First-principles data

[DFT (r2SCAN)] AlGaHf₂ (space group Amm2): calculated energy band gap = 0.00 eV
[DFT (r2SCAN)] Ba₇AlB₆O₁₈ (space group R3̄): calculated energy band gap = 0.00 eV